DFT results

La₃Ru₂Ge₄ (#12) was studied in r2SCAN+rVV10, where its incompressibility equals 94 GPa.
Ca₂Ni₁₆Ga (#160) was studied in r2SCAN, where its incompressibility equals 150 GPa.
Within r2SCAN+rVV10, Ta₂Pt₃Se₈ (#55) is found to have an incompressibility of 39 GPa.
Y(NO₃)₃ (#14) was studied in r2SCAN+rVV10, where its incompressibility equals 28 GPa.
Ti₆VGa₅ (#10) was studied in r2SCAN, where its incompressibility equals 119 GPa.
Within r2SCAN+U, Gd₂Mo₃O₁₂ (#113) is found to have an incompressibility of 62 GPa.
TaSe (R-3m) was studied in r2SCAN+rVV10, where its incompressibility equals 59 GPa.
Within r2SCAN+rVV10, 2H-WS₂ (#194) is found to have an incompressibility of 60 GPa. Experimentally, it has a bulk modulus of 61 GPa.
CsPd5As3 (Cmcm) was studied in r2SCAN, where its incompressibility equals 61 GPa.
Er₂CuAl (#225) was studied in r2SCAN+rVV10, where its incompressibility equals 77 GPa.
Within r2SCAN, V₁₁Cr₄ (#136) is found to have an incompressibility of 214 GPa.
NiFeGaO4 (P4122) was studied in r2SCAN, where its incompressibility equals 206 GPa.